First-principles data

Ag2TeSe3 (Cc) / r2SCAN+rVV10 / main component Vzz of the EFG tensor at Te 8.58 ×10²¹ V/m² / EFG asymmetry (Te) 0.94
U2Ru2Sn (P4/mbm) / r2SCAN meta-GGA / main component Vzz of the EFG tensor at Ru -11.8 ×10²¹ V/m² / EFG asymmetry (Ru) 0.65 / magnitude of e²qQ/h at the Ru site 131 MHz / highest-frequency Ru NQR line 36.8 MHz / main component Vzz of the EFG tensor at Sn 9.79 ×10²¹ V/m² / EFG asymmetry (Sn) 0.00
Nb2VB2 (P4/mbm) / r2SCAN meta-GGA / main component Vzz of the EFG tensor at Nb -1.91 ×10²¹ V/m² / EFG asymmetry (Nb) 0.22 / magnitude of e²qQ/h at the Nb site 14.8 MHz / highest-frequency Nb NQR line 2.46 MHz / main component Vzz of the EFG tensor at V 1.28 ×10²¹ V/m² / EFG asymmetry (V) 0.00
silver antimonate (AgSbO3) (C2/m, monoclinic) / r2SCAN meta-GGA / main component Vzz of the EFG tensor at Ag 6.63 ×10²¹ V/m² / EFG asymmetry (Ag) 0.80 / main component Vzz of the EFG tensor at Sb 4.36 ×10²¹ V/m² / EFG asymmetry (Sb) 0.65 / magnitude of e²qQ/h at the Sb site 57.3 MHz / highest-frequency Sb NQR line 16.0 MHz
Ba2PbSbAs (P21/m) / r2SCAN+rVV10 / main component Vzz of the EFG tensor at Pb -18.1 ×10²¹ V/m² / EFG asymmetry (Pb) 0.49 / main component Vzz of the EFG tensor at Sb -32.7 ×10²¹ V/m² / EFG asymmetry (Sb) 0.49 / magnitude of e²qQ/h at the Sb site 429 MHz / highest-frequency Sb NQR line 123 MHz
CoSmB5O10 (P21/c, monoclinic) / r2SCAN+U / main component Vzz of the EFG tensor at Co 7.72 ×10²¹ V/m² / EFG asymmetry (Co) 0.79 / magnitude of e²qQ/h at the Co site 78.4 MHz / highest-frequency Co NQR line 15.7 MHz
U2CeCs2Se6 (C2/m, monoclinic) / r2SCAN+rVV10 / main component Vzz of the EFG tensor at Cs -10.2 ×10²¹ V/m² / EFG asymmetry (Cs) 0.09 / magnitude of e²qQ/h at the Cs site 0.848 MHz / highest-frequency Cs NQR line 0.182 MHz
C6H2KN3O7 (P21/m, monoclinic) / r2SCAN+rVV10 / main component Vzz of the EFG tensor at K 1.69 ×10²¹ V/m² / EFG asymmetry (K) 0.19 / magnitude of e²qQ/h at the K site 2.46 MHz / highest-frequency K NQR line 1.24 MHz / main component Vzz of the EFG tensor at H 2.76 ×10²¹ V/m² / EFG asymmetry (H) 0.01
CuZrMgSc (P4mm, tetragonal) / r2SCAN meta-GGA / main component Vzz of the EFG tensor at Cu -1.83 ×10²¹ V/m² / EFG asymmetry (Cu) 0.00 / magnitude of e²qQ/h at the Cu site 9.75 MHz / highest-frequency Cu NQR line 4.87 MHz
AcMn2NaF8 (I-4, tetragonal) / r2SCAN+U / main component Vzz of the EFG tensor at Na 0.046 ×10²¹ V/m² / EFG asymmetry (Na) 0.00 / magnitude of e²qQ/h at the Na site 0.117 MHz / highest-frequency Na NQR line 0.058 MHz / main component Vzz of the EFG tensor at Ac -0.53 ×10²¹ V/m² / EFG asymmetry (Ac) 0.00
Ba2SrCo2O6 (R-3m) / r2SCAN+U / main component Vzz of the EFG tensor at Ba 3.07 ×10²¹ V/m² / EFG asymmetry (Ba) 0.01 / magnitude of e²qQ/h at the Ba site 17.5 MHz / highest-frequency Ba NQR line 8.75 MHz / main component Vzz of the EFG tensor at Sr -12.2 ×10²¹ V/m² / EFG asymmetry (Sr) 0.00
CoYbFrSe3 (Cmcm, orthorhombic) / r2SCAN+rVV10 / main component Vzz of the EFG tensor at Fr 17.6 ×10²¹ V/m² / EFG asymmetry (Fr) 0.67 / main component Vzz of the EFG tensor at Co -2.38 ×10²¹ V/m² / EFG asymmetry (Co) 0.62 / magnitude of e²qQ/h at the Co site 24.2 MHz / highest-frequency Co NQR line 4.97 MHz
Ba2Sb2O2Se3 (C2/m, monoclinic) / r2SCAN+rVV10 / main component Vzz of the EFG tensor at Ba 4.32 ×10²¹ V/m² / EFG asymmetry (Ba) 0.21 / magnitude of e²qQ/h at the Ba site 24.6 MHz / highest-frequency Ba NQR line 12.4 MHz / main component Vzz of the EFG tensor at Sb -23.8 ×10²¹ V/m² / EFG asymmetry (Sb) 0.02
MgH6S4O16 (P21/c, monoclinic) / r2SCAN+rVV10 / main component Vzz of the EFG tensor at Mg 0.46 ×10²¹ V/m² / EFG asymmetry (Mg) 0.80 / magnitude of e²qQ/h at the Mg site 2.21 MHz / highest-frequency Mg NQR line 0.605 MHz
GaTi3C (Cmcm, orthorhombic) / r2SCAN meta-GGA / main component Vzz of the EFG tensor at Ga 9.00 ×10²¹ V/m² / EFG asymmetry (Ga) 0.60 / magnitude of e²qQ/h at the Ga site 37.2 MHz / highest-frequency Ga NQR line 19.7 MHz / main component Vzz of the EFG tensor at C 0.28 ×10²¹ V/m² / EFG asymmetry (C) 0.34
GaZn4Cu3 (Pmma, orthorhombic) / r2SCAN meta-GGA / main component Vzz of the EFG tensor at Ga -1.76 ×10²¹ V/m² / EFG asymmetry (Ga) 0.47 / magnitude of e²qQ/h at the Ga site 7.29 MHz / highest-frequency Ga NQR line 3.78 MHz
ScAuOSe (P2221, orthorhombic) / r2SCAN meta-GGA / main component Vzz of the EFG tensor at Se -18.1 ×10²¹ V/m² / EFG asymmetry (Se) 0.40
InK3Si2O7 (P63/mmc, hexagonal) / r2SCAN meta-GGA / main component Vzz of the EFG tensor at In -0.53 ×10²¹ V/m² / EFG asymmetry (In) 0.00 / magnitude of e²qQ/h at the In site 9.88 MHz / highest-frequency In NQR line 1.65 MHz / main component Vzz of the EFG tensor at Si 2.33 ×10²¹ V/m² / EFG asymmetry (Si) 0.00
CaFeAs2O7 (P21/c) / r2SCAN+U / main component Vzz of the EFG tensor at Ca 3.37 ×10²¹ V/m² / EFG asymmetry (Ca) 0.51 / magnitude of e²qQ/h at the Ca site 3.33 MHz / highest-frequency Ca NQR line 0.694 MHz / main component Vzz of the EFG tensor at Fe 15.6 ×10²¹ V/m² / EFG asymmetry (Fe) 0.53
In3Pd4Zr2 (P-3m1, trigonal) / r2SCAN meta-GGA / main component Vzz of the EFG tensor at Zr 1.01 ×10²¹ V/m² / EFG asymmetry (Zr) 0.00 / magnitude of e²qQ/h at the Zr site 4.28 MHz / highest-frequency Zr NQR line 1.29 MHz
AuSc2C (P63/mmc, hexagonal) / r2SCAN meta-GGA / main component Vzz of the EFG tensor at Sc 2.04 ×10²¹ V/m² / EFG asymmetry (Sc) 0.00 / magnitude of e²qQ/h at the Sc site 10.9 MHz / highest-frequency Sc NQR line 2.33 MHz / main component Vzz of the EFG tensor at C 0.65 ×10²¹ V/m² / EFG asymmetry (C) 0.00
La5As4Te (Immm, orthorhombic) / r2SCAN+rVV10 / main component Vzz of the EFG tensor at Te -5.55 ×10²¹ V/m² / EFG asymmetry (Te) 0.07
CaPd5Ge2 (Immm) / r2SCAN meta-GGA / main component Vzz of the EFG tensor at Ca 1.17 ×10²¹ V/m² / EFG asymmetry (Ca) 0.81 / magnitude of e²qQ/h at the Ca site 1.15 MHz / highest-frequency Ca NQR line 0.229 MHz / main component Vzz of the EFG tensor at Ge 8.77 ×10²¹ V/m² / EFG asymmetry (Ge) 0.11
InAg3F6 (R-3c, rhombohedral) / r2SCAN meta-GGA / main component Vzz of the EFG tensor at F 5.93 ×10²¹ V/m² / EFG asymmetry (F) 0.37
PtNiY2 (Pmc21, orthorhombic) / r2SCAN meta-GGA / main component Vzz of the EFG tensor at Ni -2.83 ×10²¹ V/m² / EFG asymmetry (Ni) 0.94 / magnitude of e²qQ/h at the Ni site 11.1 MHz / highest-frequency Ni NQR line 6.30 MHz
Pd2Ni2TiHf2As4 (Pm, monoclinic) / r2SCAN meta-GGA / main component Vzz of the EFG tensor at Ti -2.24 ×10²¹ V/m² / EFG asymmetry (Ti) 0.56 / magnitude of e²qQ/h at the Ti site 13.4 MHz / highest-frequency Ti NQR line 2.77 MHz
NiCu2SbS4 (I-42m, tetragonal) / r2SCAN meta-GGA / main component Vzz of the EFG tensor at S 12.8 ×10²¹ V/m² / EFG asymmetry (S) 0.14 / magnitude of e²qQ/h at the S site 21.4 MHz / highest-frequency S NQR line 10.7 MHz
Hf3Co2Si3 (Cmcm) / r2SCAN meta-GGA / main component Vzz of the EFG tensor at Co 3.22 ×10²¹ V/m² / EFG asymmetry (Co) 0.79 / magnitude of e²qQ/h at the Co site 32.7 MHz / highest-frequency Co NQR line 6.54 MHz
AlSr8 (I4/mmm, tetragonal) / r2SCAN meta-GGA / main component Vzz of the EFG tensor at Al -1.27 ×10²¹ V/m² / EFG asymmetry (Al) 0.00 / magnitude of e²qQ/h at the Al site 4.51 MHz / highest-frequency Al NQR line 1.35 MHz
IrCoCr2 (I4/mmm, tetragonal) / r2SCAN meta-GGA / main component Vzz of the EFG tensor at Cr -1.69 ×10²¹ V/m² / EFG asymmetry (Cr) 0.26 / magnitude of e²qQ/h at the Cr site 6.12 MHz / highest-frequency Cr NQR line 3.09 MHz / main component Vzz of the EFG tensor at Co -4.22 ×10²¹ V/m² / EFG asymmetry (Co) 0.63
PuAc2Tl3S6 (C2/m, monoclinic) / r2SCAN+rVV10 / main component Vzz of the EFG tensor at Ac 15.8 ×10²¹ V/m² / EFG asymmetry (Ac) 0.14
Sr2Ti2As2OF2 (I4/mmm) / r2SCAN meta-GGA / main component Vzz of the EFG tensor at Sr 1.15 ×10²¹ V/m² / EFG asymmetry (Sr) 0.01 / magnitude of e²qQ/h at the Sr site 8.49 MHz / highest-frequency Sr NQR line 1.41 MHz / main component Vzz of the EFG tensor at Ti 6.32 ×10²¹ V/m² / EFG asymmetry (Ti) 0.05